First-principles data

[r2SCAN] AgBaNa (space group P-6m2, no. 187): energy of formation = -0.07 eV per atom
[r2SCAN] BaBO3H (space group P21/c, no. 14): electronic permittivity = 2.98, lowest optical vibration at Γ = 41 cm⁻¹, highest vibration at Γ, with the longitudinal shift = 3038 cm⁻¹
[the Wannier-Mott model (on r²SCAN's masses and permittivity)] Ag3SbSe4 (space group Pmn21, no. 31): radius of the exciton by the Wannier-Mott model = 58.1 Å, binding energy of the exciton by the Wannier-Mott model = 0.012 eV
[r²SCAN+rVV10] triclinic iridium ditelluride (space group P-1, no. 2): density = 10.17 g/cm³, energy above competing phases = 32 meV/atom, cohesive energy = 4.51 eV/atom, states at Fermi level = 0.29 per eV per atom [measured: IrTe2 (P-3m1): density 10.3 g/cm³ (X-ray density)]